HfSTe, two-dimensional crystal; PBE+D3(BJ); a 3.758 Å; average distance from each atom to its closest neighbor 2.655 Å; out-of-plane distance between the outermost atoms 3.225 Å
AlAs2GaInSb (space group Pmm2), (1,1) superlattice; DFT (PBE); density 4.825 g/cc; average distance from each atom to its closest neighbor 2.576 Å; a 4.264 Å; b lattice parameter 4.289 Å; c lattice constant 18.18 Å; mean bond length at the Ga site for 4-fold coordination 2.572 Å